Simulation summary

Nb4N3 [I4/mmm], Li migration by the vacancy mechanism, on Nb's site, paired with a vacancy of Nb by optB86b-vdW on r²SCAN geometries (remark: the same calculation in r2SCAN missed its lab check) → diffusion activation energy at constant vacancy concentration 3.40 eV
rhodium aluminide [Pm-3m, no. 221], zinc diffusing by the vacancy mechanism, substituting for Rh, as a complex with a vacant Rh site by PBEsol on r²SCAN geometries (remark: the same calculation in r2SCAN missed its lab check; an upper bound) → diffusion activation energy at constant vacancy concentration 3.37 eV
WC [P-6m2], Be migration by the vacancy mechanism, on C's site, paired with a vacancy of C by PBEsol on r²SCAN geometries (remark: the same calculation in r2SCAN missed its lab check) → diffusion activation energy at constant vacancy concentration 2.63 eV
TiC [Fm-3m], Fe migration by the vacancy mechanism, on Ti's site, paired with a vacancy of Ti by r²SCAN (remark: this method missed its lab check; an upper bound; a lower path may be missing) → diffusion activation energy at constant vacancy concentration 5.52 eV